Q: What does r²SCAN give for LaCu10Ag (Pmmm, No. 47)?
A: The avg. Bader vol. (La) is 20.5 Å3, the avg. Bader vol. (Cu) is 13.4 Å3 and the avg. Bader vol. (Ag) is 18.8 Å3.

Q: What does r²SCAN give for Mg4Ir2AlSi (P-6m2, No. 187)?
A: The volume-normalised absorption cross-section of a small spherical particle in water over 400–700 nm is 14 μm²/μm³ and the volume-normalised absorption cross-section of a small spherical particle in water over 700–1350 nm is 5.8 μm²/μm³.

Q: What does r²SCAN give for type-I clathrate Sn (Pm-3n)?
A: The nearest-neighbour spacing d(Sn–Sn) is 2.82 angstrom.

Task: estimate the r²SCAN result for Ba8In8O19 (Cm, No. 8).
Answer: number of electrons in occupied 5p states per Ba atom 5.9, VBM-referenced center of mass of the occupied Ba 5p partial DOS -11.01 eV, number of electrons in occupied 5s states per In atom 0.6, VBM-referenced center of mass of the occupied In 5s partial DOS -4.98 eV, number of electrons in occupied 5p states per In atom 0.9 and VBM-referenced center of mass of the occupied In 5p partial DOS -2.92 eV